{"formula": "tungsten telluride", "case": "Sb substituting for W in a sheet, 1 of 12 replaced", "xc": "RPBE", "remark": "doubtful", "net magnetic moment of the simulation cell (spin only) [μ_B]": 1}
{"formula": "Mg2GeO4", "sg": "Imma", "case": "neutral Mg vacancy (site 1 of 3), 28-atom cell", "xc": "PBEsol", "net magnetic moment of the simulation cell (spin only) [μ_B]": 2, "largest single-site spin moment (m_max) [μ_B]": 0.257}
{"formula": "indium zinc sulfide", "case": "neutral Zn-site vacancy in a sheet, 28-atom simulation cell", "xc": "rVV10", "remark": "doubtful: the moment doesn't fit the electron count, so bands are partly filled on this k-mesh", "net magnetic moment of the simulation cell (spin only) [μ_B]": 1.882, "largest single-site spin moment (m_max) [μ_B]": 0.370}
{"formula": "Hf2GeSiO8", "sg": "C2", "case": "Ta substituting for Hf (site 2 of 2), 1 in 4", "xc": "PBE", "net magnetic moment of the simulation cell (spin only) [μ_B]": 1}
{"formula": "cubic Mg4SnSiO8", "sg": "F-43m", "case": "P substituting for O (next to 1 Si), 12.5% P substitution", "xc": "LDA", "remark": "doubtful", "net magnetic moment of the simulation cell (spin only) [μ_B]": 0.000, "largest single-site spin moment (m_max) [μ_B]": 0.000}
{"formula": "InGa3N4", "sg": "P3m1", "case": "C substituting for N (site 3 of 4), 25% C", "xc": "HSE06", "remark": "doubtful", "net magnetic moment of the simulation cell (spin only) [μ_B]": 0.124, "largest single-site spin moment (m_max) [μ_B]": 0.063}
{"formula": "rhombohedral Mg2GeSiO6", "sg": "R3", "case": "neutral Ge-site vacancy, 40-atom simulation cell", "xc": "PBEsol", "net magnetic moment of the simulation cell (spin only) [μ_B]": 4, "largest single-site spin moment (m_max) [μ_B]": 0.448}
{"formula": "SnGeSSe3", "case": "Al substituting for Ge in a sheet, 25% Al substitution", "xc": "LAK", "remark": "doubtful", "net magnetic moment of the simulation cell (spin only) [μ_B]": 0.301, "largest single-site spin moment (m_max) [μ_B]": 0.034}
{"formula": "trigonal Ga2CS", "sg": "P3m1", "case": "Si substituting for Ga (3-fold site), (0001) biaxial strain ε_∥ = +2% (ordered-cell indexing), 1 of 18 sublattice sites", "xc": "PBE", "remark": "doubtful", "net magnetic moment of the simulation cell (spin only) [μ_B]": 0.200, "largest single-site spin moment (m_max) [μ_B]": 0.009}
{"formula": "pyrargyrite silver orthothioantimonite", "case": "Si substituting for Sb, 1 of 4 replaced", "xc": "LDA", "net magnetic moment of the simulation cell (spin only) [μ_B]": 1, "largest single-site spin moment (m_max) [μ_B]": 0.498}
{"formula": "orthorhombic SnSiO4", "sg": "Cmmm", "case": "neutral Sn-site vacancy, 24-atom simulation cell", "xc": "WC", "remark": "doubtful: the moment doesn't fit the electron count, so bands are partly filled on this k-mesh", "net magnetic moment of the simulation cell (spin only) [μ_B]": 1.52, "largest single-site spin moment (m_max) [μ_B]": 0.232}
{"formula": "Mg4ZnO5", "sg": "R-3m", "case": "In substituting for Zn, 1 in 4", "xc": "r2SCAN", "remark": "doubtful", "net magnetic moment of the simulation cell (spin only) [μ_B]": 0.125, "largest single-site spin moment (m_max) [μ_B]": 0.014}
{"formula": "monoclinic calcium carbodiimide", "sg": "C2/m", "case": "neutral Ca-site vacancy, biaxially strained by -0.5% in the (0001) plane, cell of 32 atoms", "xc": "rSCAN", "remark": "doubtful: the moment doesn't fit the electron count, so bands are partly filled on this k-mesh", "net magnetic moment of the simulation cell (spin only) [μ_B]": 1.869, "largest single-site spin moment (m_max) [μ_B]": 0.139}
{"formula": "tetragonal BST 50/50", "sg": "I4mm", "case": "vanadium substituting for Ti, 1 of 6 replaced", "xc": "r2SCAN", "remark": "doubtful: the cell isn't fully relaxed", "net magnetic moment of the simulation cell (spin only) [μ_B]": 1, "largest single-site spin moment (m_max) [μ_B]": 0.886}
{"formula": "trigonal Ta3Nb2VN6", "sg": "P3", "case": "neutral N-site vacancy (next to 1 Nb, 3 Ta and 1 V), 36-atom simulation cell", "xc": "HSE06", "net magnetic moment of the simulation cell (spin only) [μ_B]": 1.818, "largest single-site spin moment (m_max) [μ_B]": 1.139}
{"formula": "cubic lithium fluoride", "sg": "Fm-3m", "case": "neutral F-site vacancy, 54-atom simulation cell", "xc": "r2SCAN", "net magnetic moment of the simulation cell (spin only) [μ_B]": 1, "largest single-site spin moment (m_max) [μ_B]": 0.017}
{"formula": "orthorhombic Mg2ZrO4", "sg": "Imma", "case": "La substituting for Zr, 1 of 4 replaced", "xc": "r2SCAN", "net magnetic moment of the simulation cell (spin only) [μ_B]": 1, "largest single-site spin moment (m_max) [μ_B]": 0.345}
{"formula": "trigonal Ge7Si5", "sg": "P3m1", "case": "Bi substituting for Si (site 4 of 5), 1 of 15 replaced", "xc": "HSE03", "remark": "doubtful", "net magnetic moment of the simulation cell (spin only) [μ_B]": 0.990}
{"formula": "trigonal LaGdO2S", "sg": "P3m1", "case": "F substituting for O (next to 3 Gd and 1 La), 16.7% F substitution", "xc": "r2SCAN", "remark": "doubtful", "net magnetic moment of the simulation cell (spin only) [μ_B]": 20.36, "largest single-site spin moment (m_max) [μ_B]": 6.686}
{"formula": "trigonal Mo4SSe7", "sg": "P3m1", "case": "neutral Se antisite on the Mo site (site 1 of 4), 36-atom simulation cell", "xc": "LDA", "net magnetic moment of the simulation cell (spin only) [μ_B]": 0.000, "largest single-site spin moment (m_max) [μ_B]": 0.001}
{"formula": "wurtzite InN", "sg": "P63mc", "case": "C substituting for N, 1 in 18", "xc": "PBE", "remark": "doubtful", "net magnetic moment of the simulation cell (spin only) [μ_B]": 0.355, "largest single-site spin moment (m_max) [μ_B]": 0.063}
{"formula": "hexagonal Sc5Al3N8", "sg": "P-6m2", "case": "neutral N-site vacancy (site 2 of 5), 48-atom simulation cell", "xc": "PBEsol", "remark": "doubtful", "net magnetic moment of the simulation cell (spin only) [μ_B]": 0.243, "largest single-site spin moment (m_max) [μ_B]": 0.022}
{"formula": "monoclinic CuGaW2O8", "sg": "P2", "case": "neutral W-site vacancy (6-fold site), 24-atom simulation cell", "xc": "PBEsol", "net magnetic moment of the simulation cell (spin only) [μ_B]": 2, "largest single-site spin moment (m_max) [μ_B]": 0.389}
{"formula": "monoclinic GaLuO3", "sg": "Cm", "case": "neutral Lu-site vacancy (6-fold site), 30-atom simulation cell", "xc": "r2SCAN+D4", "net magnetic moment of the simulation cell (spin only) [μ_B]": 3, "largest single-site spin moment (m_max) [μ_B]": 0.502}
{"formula": "orthorhombic Li2TaNbS6", "sg": "Pmc2_1", "case": "W substituting for Ta, 1 of 4 replaced", "xc": "PBE", "remark": "doubtful", "net magnetic moment of the simulation cell (spin only) [μ_B]": 0.109, "largest single-site spin moment (m_max) [μ_B]": 0.034}
{"formula": "SnSe2O6", "sg": "P21/c", "case": "N substituting for O (site 2 of 3), 4.17% N", "xc": "PBE", "net magnetic moment of the simulation cell (spin only) [μ_B]": 1, "largest single-site spin moment (m_max) [μ_B]": 0.883}
{"formula": "CaH4CdO4", "case": "neutral H-site vacancy (site 2 of 2) in a sheet, 20-atom simulation cell", "xc": "PBE", "net magnetic moment of the simulation cell (spin only) [μ_B]": 1, "largest single-site spin moment (m_max) [μ_B]": 0.421}
{"formula": "YInAlN3", "sg": "P3m1", "case": "Ti substituting for Al, 1 in 9", "xc": "r2SCAN", "remark": "doubtful", "net magnetic moment of the simulation cell (spin only) [μ_B]": 1, "largest single-site spin moment (m_max) [μ_B]": 0.563}
{"formula": "alpha-ScHO2", "sg": "Pnma", "case": "neutral H-site vacancy, 32-atom simulation cell", "xc": "LDA", "net magnetic moment of the simulation cell (spin only) [μ_B]": 1, "largest single-site spin moment (m_max) [μ_B]": 0.552}
{"formula": "orthorhombic LAH", "sg": "Cmm2", "case": "neutral H-site vacancy (site 1 of 2), biaxially strained by +0.75% in the (110) plane, cell of 48 atoms", "xc": "PBEsol", "net magnetic moment of the simulation cell (spin only) [μ_B]": 1, "largest single-site spin moment (m_max) [μ_B]": 0.118}
{"formula": "4H-zinc(II) sulfide", "case": "neutral Zn-site vacancy (site 2 of 2), biaxially strained by +1.6% in the (0001) plane, cell of 32 atoms", "xc": "PBE", "remark": "doubtful: the moment doesn't fit the electron count, so bands are partly filled on this k-mesh", "net magnetic moment of the simulation cell (spin only) [μ_B]": 0.556, "largest single-site spin moment (m_max) [μ_B]": 0.081}
{"formula": "triclinic Si2GeN4", "sg": "P1", "case": "neutral N-site vacancy (site 9 of 16), 28-atom simulation cell", "xc": "WC", "remark": "doubtful", "net magnetic moment of the simulation cell (spin only) [μ_B]": 0.499, "largest single-site spin moment (m_max) [μ_B]": 0.138}